Calculated properties

With DFT-r2SCAN, we obtain for Al-site Cu in Ti2AlN (P6_3/mmc, #194) (remark: not checked against measurements) a solution energy (against bulk Cu and bulk Al) of 1.12 eV.
With ωB97M-V//PBE0-D3(BJ), we obtain for the gas-phase reaction Co(CO)3(NO) → Co(CO)3 + NO (remark: not checked against measurements; spin-contaminated) a reaction enthalpy at 298 K of 151.3 kJ/mol.
Calculations on a C atom (in C3H6O2; bonded to 2 O and C, and to Si of the surface) of reacted EtCOOH (inserted into a surface Si-Si bond) on H-covered Si(100)-p(2×1) with all dimers doubly occupied (one H per dimer Si) (adsorbate coverage of 0.85 per nm²) with PBEsol ΔSCF on r²SCAN+rVV10 geometries (remark: not checked against measurements; other products may be lower) yield a core-level C 1s binding-energy shift (relative to C bonded to 2 O and C in gaseous EtCOOH) of -3.02 eV.
With RPBE, we obtain for the Σ59 (553)[1-10] symmetric tilt grain boundary in CsCl-type RuAl (remark: not checked against measurements) a work of separation of 3.62 J/m².
With r²SCAN+rVV10, we obtain for the reaction Hf* + 4 F* + 3 C2H6(g) → Hf vacancy + HfF(C2H5)3(g) + 3 HF(g) at a top Hf atom (originally bonded to 6 F) on amorphous form of HfF4 (1.39 nm^2 surface supercell) (remark: this method missed its lab check on which materials etch; one site of one small amorphous model) an overall reaction energy per atom removed of 10.46 eV.
With HSE06 ΔSCF on r²SCAN geometries, we obtain for Zn-site As in wurtzite zinc monoxide (P6_3mc, #186) (charge +1, atom: O with 1 As at 1.84 Å and 3 Zn at 2.07 to 2.13 Å, 1.8 Å from the defect) (remark: such values missed their lab check) a core-level O 1s binding-energy shift (relative to the perfect crystal) of 1.50 eV.
With DFT-PBEsol, we obtain for pseudomorphic Ag on Rh(111) (remark: the same calculation in r2SCAN+rVV10 missed its lab check on wetting) an energy per atom to add monolayer 1 from the unstrained bulk metal (negative if it wets) of -0.21 eV, an energy per atom to add monolayer 2 from the unstrained bulk metal of 0.09 eV, an energy per atom to add monolayer 3 from the unstrained bulk metal of 0.13 eV, a change in surface energy from the first monolayer, against the bulk metal of -0.54 J/m², a binding energy per atom of the first monolayer against free atoms (positive if bound) of 3.30 eV and an energy per atom to bury the first monolayer under the substrate's top layer of 0.78 eV.
Calculations on dissociative electron attachment to gas-phase InCl2(OH2) giving InCl(OH2)⁻ (a weakly bound complex of fragments) + Cl with r²SCAN-D4//ωB97X-D3(BJ) (remark: not checked against measurements) yield a thermochemical threshold energy at 0 K of 1.71 eV.
Calculations on the reaction Zn(NMe2)2* → Zn vacancy + Zn(NMe2)2(g) at a top Zn atom (originally bonded to 5 F) on ZnF2 (110) surface (1.65 nm^2 surface supercell) with r²SCAN+rVV10 (remark: not checked against measurements; a state may be metastable) yield a desorption energy of the etch product of 3.28 eV.
Calculations on the gas-phase dissociation Si(NMe2)2(OMe)⁺ → Si(NMe2)2 + OCH3⁺ (rearranged) with ωB97M-V//ωB97X-D3(BJ) (remark: not checked against measurements) yield a dissociation energy at 0 K of 4.73 eV.
With scalar-relativistic r²SCAN, we obtain for a pair of neutral Re and Au atoms in vacuum (lowest electronic state found, interaction energy divided by the bare nuclear Coulomb repulsion) (remark: not checked against measurements; lacks spin-orbit coupling, which matters here) a screening function (1.8 Å apart) of 0.000141, a screening function (2 Å apart) of 1.79e-05, a screening function (2.2 Å apart) of -4.32e-05 and a screening function (2.4 Å apart) of -6.88e-05.
With HSE06 at r²SCAN's lattice, we obtain for a Sc–H defect pair (Sc_{Zr}–H_{i}) in monoclinic zirconium(IV) oxide (charge 0, C1 symmetry, local vibrational mode: the 2nd highest of 3, a bend or wag of H across its bond to O) a harmonic wavenumber of 971 cm-1.